| compound | space group | theory | result |
|---|---|---|---|
| GaO3Sc | C2/c, monoclinic | HSE | theoretical band gap 5.30 eV |
| GaNSiY4 | Cmcm, orthorhombic | r²SCAN | field gradient Vzz (N) 3.97 ×10²¹ V/m²; field gradient's asymmetry (N) 0.00; quadrupole coupling size (N) 1.96 MHz; highest NQR line (N) 1.47 MHz |
| CLu2Tl | P6_3/mmc, hexagonal | r²SCAN | colour CIELAB (L*) 76; colour CIELAB (a*) 1; colour CIELAB (b*) 11; colour CIELAB (C*) 11 |
| K2SnTe2S | C2/m | r2SCAN+rVV10 | electrons per atom (filled shells, K 3p) 6.0; band centre from the valence band top (filled shells, K 3p) -13.88 eV; electrons per atom (filled shells, Sn 5s) 1.3; band centre from the valence band top (filled shells, Sn 5s) -8.08 eV; electrons per atom (filled shells, Sn 5p) 2.2; electrons per atom (filled shells, Te 5s) 1.8 |
| Cu6SiSn | Pmm2, orthorhombic | r²SCAN | nearest neighbours (Cu–Cu) 2.49 Å; nearest neighbours (Cu–Si) 2.53 Å; nearest neighbours (Cu–Sn) 2.66 Å |
| In3Mg2Sn | Fmmm, orthorhombic | r²SCAN | electrons per atom (filled shells, In 5s) 1.4; band centre from the Fermi level (filled shells, In 5s) -5.19 eV; electrons per atom (filled shells, In 5p) 2.2; band centre from the Fermi level (filled shells, In 5p) -3.18 eV; electrons per atom (filled shells, Sn 5s) 1.6; band centre from the Fermi level (filled shells, Sn 5s) -7.07 eV |
| AgO8Pd6Y | Pm-3, cubic | r²SCAN | electrons per atom (filled shells, O 2p) 4.9; band centre from the Fermi level (filled shells, O 2p) -4.91 eV |
| Sr6Pt2Au | P-31m | r²SCAN | bulk modulus 28 GPa |
| Fr2LiPS4 | Fddd, orthorhombic | r2SCAN+rVV10 | volume 30.4 Å³/atom |
| CuC5N2H5I | P-1, triclinic | r2SCAN+rVV10 | electrons per atom (filled shells, Cu 3d) 9.8; band centre from the valence band top (filled shells, Cu 3d) -1.30 eV; electrons per atom (filled shells, C 2p) 2.5; band centre from the valence band top (filled shells, C 2p) -6.46 eV; electrons per atom (filled shells, N 2p) 3.4; band centre from the valence band top (filled shells, N 2p) -5.36 eV |
| As6HfSc5 | C2/m, monoclinic | r²SCAN | states at the Fermi level per eV per atom of its element (Sc 3d) 0.27; states at the Fermi level per eV per atom of its element (Hf 5d) 0.36; states at the Fermi level per eV per atom of its element (As 4s) 0.001; states at the Fermi level per eV per atom of its element (As 4p) 0.065 |
| Mg2TiZr | P4mm, tetragonal | r²SCAN | nearest neighbours (Zr–Ti) 2.98 Å; nearest neighbours (Mg–Mg) 2.99 Å |
| RbLuMnSe3 | Cmcm | r2SCAN+rVV10 | mean Bader basin volume (Rb) 28.0 Å³; mean Bader basin volume (Lu) 14.5 Å³; mean Bader basin volume (Mn) 13.9 Å³; mean Bader basin volume (Se) 36.5 Å³ |
| La2ScSnC | P4/mmm | r²SCAN | resistivity times mean free path along worst axis 23.9 ×10⁻¹⁶ Ω m² |
| CrO8Ta2Zn2 | P-1, triclinic | r2SCAN+U | mean Bader basin volume (Zn) 9.4 Å³; mean Bader basin volume (Cr) 10.1 Å³; mean Bader basin volume (Ta) 9.3 Å³; mean Bader basin volume (O) 12.7 Å³ |
| Cs2AgFeCl6 | Fm-3m | r2SCAN+U+rVV10 | mean electron effective mass 1.90 m_e |